First-principles data

1. RuAl(110)-supported Pd_6 cluster (bare support), most favorable adsorption geometry found, cluster unreacted with the surface: RPBE (remark: the same calculation in r2SCAN+rVV10 missed its lab check; this method wrongly makes the bulk metal magnetic) energy per atom relative to the bulk metal -0.25 eV
2. Zn_3/SiO2(101) (α-cristobalite, 2.4 OSiMe3 nm⁻², 2.4 OH nm⁻²), most favorable adsorption geometry found, cluster unreacted with the surface: r²SCAN+rVV10 (remark: this method missed its lab check; an atom lies within the surface) energy per atom relative to the bulk metal 1.36 eV, binding energy per atom against free atoms (positive if bound) 0.33 eV
3. GaN(10-10)-supported Nb_2 cluster (bare support), most favorable adsorption geometry found, cluster unreacted with the surface: r²SCAN+rVV10 (remark: this method missed its lab check; rests on an intact structure that is metastable against reacting with the surface) energy per atom relative to the bulk metal 2.01 eV, binding energy per atom against free atoms (positive if bound) 4.75 eV
4. Re_2 cluster on the bare TiSi2(001) surface of the C54 phase, most favorable adsorption geometry found, cluster unreacted with the surface: DFT (PBEsol) (remark: the same calculation in r2SCAN+rVV10 missed its lab check; rests on an intact structure that is metastable against reacting with the surface; the thin slab distorts; the surface is metastable, as it has a lower form) energy per atom relative to the bulk metal 1.95 eV, binding energy per atom against free atoms (positive if bound) 6.84 eV